Simulation summary

## F transfer from adsorbed SiF2I2 to the Mo/Si-terminated tetragonal MoSi2(110) surface to give SiFI2* and F*
optB88-vdW//rev-vdW-DF2 results
remark: the same calculation in rev-vdW-DF2 missed its lab check; the barrier may be too low, as DFT didn't follow the whole path
reaction barrier measured from the adsorbed reactant: 0.79 eV
transition-state energy referenced to the vapour-phase reactant: -1.40 eV

## wurtzite AlN, hafnium substituting for aluminum next to a nitrogen vacancy defect, charge +1, spin 1/2, about Cs symmetry, nucleus: Al with 4 N at 1.87 to 1.90 Å, 5.34 Å from the atom with the most spin, mean of 2 alike
r²SCAN on HSE06 geometries results
e²qQ/h of ²⁷Al: 1.81 MHz
net spin within the atom's Voronoi cell: 0.007 electrons

## interstitial H near the interface of amorphous Al2O3 on ZnO(11-20), 1.8 Å inside a-Al2O3 from interface 1, coordinated by 1 O (q = +1) or 1 Al (q = -1)
HISS results
remark: one site in one model; one charge is only metastable; not converged with the cell's size; the same calculation in HSE06 missed its lab check
+1/0 CTL relative to the ZnO VBM: 6.20 eV
+1/-1 CTL relative to the ZnO VBM: 4.21 eV

## initially clean ZrN(100) after adsorption of 19.1 H atoms per nm², reaction 1/2 H2(g) → H(surface), surface unit cell of 0.84 nm²
RPBE//r²SCAN+rVV10 results
remark: not checked against measurements; a rebuilt layer, which a real surface needn't reach
average reaction energy from zero to this coverage: 0.06 eV
average reaction energy from 14.3 per nm² to this coverage: 0.08 eV

## hydroxylated monoclinic HfO2(-111), with 2.3 terminal OH and 2.3 bridging OH per nm², I atom (bonded to Hf of the surface; accepting 2 H bonds from O) of reacted SiI4 (split into I3Si (on Hf and O) and I (on Hf)), coverage 0.76 per nm²
r²SCAN on r²SCAN+rVV10 geometries results
remark: other products may be lower
I Bader charge (ground state): -0.66 e
final-state partial charge on I from Bader analysis, including the charge of the core hole: 0.07 e
adsorbate's uptake of Bader electrons in response to core ionisation (overstates the charge transfer): 0.23

## Ge-substituted BAs (F-43m, 1.56% Ge occupancy on the As site, 5.7×10²⁰ cm⁻³), periodically doped with neutral impurities, r2SCAN cell parameters from before doping, excluding SOC
TASK on r²SCAN geometries results
remark: not checked against measurements
doped-to-undoped band velocity ratio at the Fermi surface, corrected for supercell band folding: 0.98
spectral weight of the unfolded band at the Fermi surface: 94 %
Ge character of the band at the Fermi surface: 3.3 %
projection of the pristine host band onto the atom the dopant replaces, at the Fermi surface: 0.9 %

## Si(111):OH (1 ML OH on the top Si atoms) after substitution of 5.2 OH nm⁻² by F, removal of one surface atom as SiF2(g), surface unit cell of 1.15 nm²
RPBE//r²SCAN+rVV10 results
remark: not checked against measurements; an upper bound
removal energy of the most easily removed site found, with surface species providing any ligands: 4.07 eV

## Ni (Fm-3m), free-standing 0.73 nm diameter [100] nanowire, 14 atoms per repeat
r²SCAN on rescaled PBEsol geometries results
remark: a lower magnetic state may have been missed
max. site magnetic moment: 0.94 μB
min. on-site moment μ_min (negative if antiparallel to μ_max): 0.68 μB
Σμ_i over all atoms in the 14-atom cell: 11.51 μB

## an O vacancy holding one H in amorphous In-Si oxide (In:Si = 14:1)
HSE06 results
remark: a learned potential made the glass; not checked against measurements
σ over sites of the H insertion energy per atom, from H2 gas into the vacancy, empty charge state +2, filled charge state +1, EF = CBM: 0.26 eV

## dissociation of adsorbed AlCl3 into AlCl2* and Cl* on Al-terminated Al3Ta(110) bearing 8.6 CH3O per nm², 1.4 nm² surface supercell
r²SCAN+rVV10//rev-vdW-DF2 results
remark: the same calculation in rev-vdW-DF2 missed its lab check on clean surfaces' barriers; the surface itself rearranges; the layer rearranges into a lower form than its reference; it may split as it lands; the saddle has no imaginary mode on a rigid slab; counts from the reactant's rearranged layer; the top may be too high, as its layer is in a higher form than the reactant's
reaction barrier measured from the adsorbed reactant: 1.37 eV

## plasma-free ALD of Pt metal on Pt(111) by successive pulses of Pt(CH3)2(CO)2, O2 and NH3, doses: 10 Pa for 2 s then 100 Pa for 10 s then 100 Pa for 10 s, with 5 s purges
a mean-field microkinetic model on r²SCAN+rVV10//rev-vdW-DF2 (worse than guessing on published processes) results
remark: this model missed its lab check; the model has no sink for the precursor's carbon, so any that stays limits growth; saturation is unsure, as dense layers rebuild the surface; self-limited growth, with solid C favoured
net Pt deposition per ALD cycle at 200 °C: 7.3 atoms/nm²

## electron-impact appearance of py⁺ from gaseous NbF5(py), with neutral NbF5 and 2 e⁻ as co-products, py: pyridine
PBE0-D3(BJ)//ωB97X-D3(BJ) results
remark: not checked against measurements
0 K thermochemical threshold energy: 10.19 eV

## an O vacancy holding two H in amorphous InGaZnO4 of low density (4.75 g/cm³), mean over sites
HSE06 (relaxed in HSE06) results
remark: a learned potential made the glass; not checked against measurements; the RPA puts such levels lower in energy
(+2/0) CTL below the CBM: -0.09 eV
thermodynamic transition level ε(+2/0) measured downwards from the CBM, after any downhill hop in each charge state: -0.07 eV

## SiH3 adsorbed on Si-terminated IrSi(011) (axes b < a < c) precovered with 8.9 CH3 per nm², 1.57 nm² surface supercell
rev-vdW-DF2 results
remark: the layer has a lower arrangement that the search missed
total net Bader charge summed over the adsorbate atoms: 0.53 e
adsorption-induced work function change: -0.04 eV
highest harmonic wavenumber of the adsorbate: 2233 cm-1

## SiF3-NHSiH3 (silicon nitride cluster model) + OH⁻ in water at the first intermediate of Si-N cleavage, 2 further explicit waters, etchant at 1 mol/L, associative path; at this point: adduct
ωB97M-V/SMD//B3LYP-D4 results
WBI(Si–N_leaving): 0.73
q_IAO(central Si): 1.96 e
leaving-nitrogen IAO charge: -1.19 e
Si-O WBO (newly formed bond): 0.68

## S replacing Si at the metastable coincidence-site interface between tetragonal MoSi2(110) and α-quartz SiO2(0001) with O termination, A = 1.59 nm² per solute, coincidence lattice of 9:7 surface meshes, azimuthal rotation 19°, SiO2 strained by 4.4% and 4%
r2SCAN results
remark: not checked against measurements; an idealized interface, with no sites tried inside the SiO2; the partner has distorted; the clean interface may be only metastable; the host has moments that may be an artifact
solute segregation energy to the energetically preferred site from a substitutional site in bulk MoSi2 (negative if bound): -2.49 eV

## C (Fd-3m), interstitial carbon, total spin moment of 1 μB in the +1 charge state and 0 μB in the 0 charge state
DD-r²SCAN results
remark: a lower electronic state was found; the spin is unsure; may be a broken-symmetry spin state; other motions may carry the capture; such barriers missed their lab check, and real ones can be far lower
Marcus barrier for valence-band hole capture by the 0 charge state: 0.86 eV

## zinc-blende AlP (F-43m), platinum at an interstitial site
HSE06 results
remark: a lower state may be missing; a charge may not be stable; this method missed its lab check
upper limit of the stable charge-state range: 2 e

## Mo(110) surface with a 1/2 ML (2×1) oxygen overlayer in threefold sites, surface O atom (bonded to 3 Mo, and to Hf of the adsorbate; 0.2 Å above the adsorbate-free surface's top heavy atom; one of 2 alike) beside reacted Hf(OtBu)4 (split into C12H27HfO3 (on O) and C4H9O (on Mo)), surface coverage 0.55 nm⁻²
r²SCAN ΔSCF on r²SCAN+rVV10 geometries results
remark: its lab check passed, but had no case like this; other products may be lower
O 1s core-level binding energy relative to EF (calibrated against one experimental peak): 530.42 eV

## initially bare Ru(10-10), then modified (added O: 1.1 per nm²), recoil ejection of O from the surface, kick along the outward normal to the O atom, which has 3 O-Ru bonds to the surface and is outermost, 0.92 nm² cell at 0 K
r2SCAN results
remark: this method missed its lab check on differences between elements' cohesive energies; r2SCAN probably overstates the slab's magnetism
unrelaxed binding energy of O (cost of removal as a neutral atom, all atoms fixed): 5.69 eV

## the reaction Rh(EtCp)(chd)* → Rh(cyclo[CH2CHCHCHCHCH])(EtCp)* + H* on Rh(111) precovered with 7.6 CO per nm², 1.57 nm² cell, chd: 1,3-cyclohexadiene
r²SCAN+rVV10//rev-vdW-DF2 results
remark: the same calculation in rev-vdW-DF2 missed its lab check on clean surfaces' barriers; the slab's lower magnetic state isn't used
reaction barrier measured from the adsorbed reactant: 0.94 eV
difference in gas-referenced transition-state energy between the covered and clean surfaces (covered − clean): -0.64 eV

## a bilayer of ZrSSe (S-Zr-Se from the bottom) on ZrS2 sliding from AbC AcB to AbC BaC stacking, sites lettered from the bottom, anions in capitals, strained to a common lattice
HSE06-D3(BJ) on r²SCAN+rVV10 geometries results
remark: not checked against measurements
change in the electrostatic potential offset (upper vacuum plateau minus lower): -22.0 mV
switchable 2D polarisation (half the magnitude of the change in vertical dipole per unit area): 0.097 pC/m

## F-doped anatase TiO2 (I41/amd) with 1.56% of the O sites substituted (9.1×10²⁰ cm⁻³), periodically doped with neutral impurities, r2SCAN cell parameters from before doping, excluding SOC
TASK on r²SCAN geometries results
remark: the same calculation in HSE06 missed its lab check
c-axis electron conductivity mass of the pristine host under equivalent rigid-band n-type doping: 6.26 m_0
conductivity effective mass perpendicular to c (pristine host, rigid-band model, same electron density): 0.638 m_0

## Ag in place of one Ti atom 0.6 Å below the Si/Ti-terminated C54-TiSi2(131) surface, axes a < b < c
rev-vdW-DF2 results
Ag z-coordinate relative to the top atoms of the clean slab (positive towards vacuum): -0.58 Å
deviation of the silver atom from the regular lattice position: 0.19 Å
d_min(Ag–Si): 2.60 Å
d_min(Ag–Ti): 3.03 Å
Bader net atomic charge Q(Ag): -0.33 e
maximum displacement of the host atoms: 0.31 Å